Q: What does DFT-PBE give for a Sc$_3$Zr(0 0 1) slab in I4/mmm, #139?
A: The γ$_{surf}$ is 1.22 J m⁻².

Task: estimate the DFT-r2SCAN result for the (0001) surface of HfTi2 in P6/mmm.
Answer: γ$_{surf}$ 2.17 J m⁻²

Q: What does DFT-PBE give for a KHf$_2$Se$_4$(0 0 1) slab in P2/m, #10?
A: The γ$_{surf}$ is 0.20 J m⁻².

Q: What does DFT-r2SCAN give for an AcNiGe$_2$(1 1 1) slab in Pmmn, #59 (spin-restricted)?
A: The γ$_{surf}$ is 1.06 J m⁻².